DFT results

Task: estimate the DFT (r2SCAN) result for tetragonal Li2CuVSe4 [P-42m, tetragonal] (temperature: 300).
Answer: κph ∥ c (300 K, BTE, r2SCAN) 7.12 W m⁻¹ K⁻¹

Task: estimate the r2SCAN+rVV10 result for trigonal Mo2SiS6 [P-3m1, trigonal] (temperature: 300).
Answer: isotopically pure average lattice thermal conductivity at 300 K (r2SCAN, BTE) 58.76 W m⁻¹ K⁻¹, relative weight of four-phonon processes in the scattering of heat-conducting phonons at 300 K (r2SCAN Boltzmann transport) 2.0 % and r2SCAN BTE mean free path Λ50 at 50% thermal conductivity accumulation at 300 K 124.3 nm

Q: What does Boltzmann equation in PET-MAD, on a structure that the potential relaxed and DFT didn't give for orthorhombic LiCaN [Pca21, orthorhombic] (temperature: 300)?
A: The mean lattice thermal conductivity κL at 300 K (BTE, machine learning potential) is 2.65 W m⁻¹ K⁻¹, the maximum directional lattice thermal conductivity κ_lat at T = 300 K (BTE with MLIP force constants) is 3.08 W m⁻¹ K⁻¹, the lattice thermal conductivity along the least conductive direction at 300 K (BTE, machine-learned potential) is 2.17 W m⁻¹ K⁻¹, the max-to-min anisotropy ratio of the phonon thermal conductivity at 300 K from BTE calculations with a machine-learned force field is 1.42, the direction-averaged LTC in the isotopically pure limit at 300 K (MLP-based phonon BTE) is 2.66 W m⁻¹ K⁻¹ and the MLIP-BTE average phonon linewidth normalized by frequency at 300 K is 3.27 %.

Task: estimate the DFT (r2SCAN) result for triclinic TlLa2TaMo2O12 [P-1, triclinic].
Answer: cell volume per atom 15.0 Å^3/atom

Task: estimate the r2SCAN+U result for Cs4Cu6O5 [P31m].
Answer: cell volume per atom 23.8 Å^3/atom

Task: estimate the Boltzmann equation in r2SCAN result for triclinic Cs2Li2SnO4 [P-1, triclinic] (temperature: 300).
Answer: mean phonon thermal conductivity at 300 K calculated with the r2SCAN functional 0.86 W m⁻¹ K⁻¹, lowest principal lattice thermal conductivity at 300 K from the phonon Boltzmann equation with r2SCAN force constants 0.74 W m⁻¹ K⁻¹, max-to-min anisotropy ratio of the phonon thermal conductivity at 300 K from r²SCAN BTE calculations 1.32, mean phonon Γ/ω at 300 K (r2SCAN BTE) 5.60 % and fraction of the phonon thermal conductivity carried by interband tunneling at 300 K (r2SCAN BTE) 33.00 %

Task: estimate the DFT (r2SCAN) result for rhombohedral MnFe3GeSi3 [R3, rhombohedral].
Answer: E_f -0.18 eV/atom

Task: estimate the r2SCAN+rVV10 with the gap of HSE06, with independent particles result for tetragonal Li8InGa7Te16 [P-4, tetragonal] (gap: HSE06, wavelength: 248, period: 100, width: 28, height: 150).
Answer: n (film, λ = 248 nm) 2.79 and imaginary refractive index k of the film at 248 nm 1.59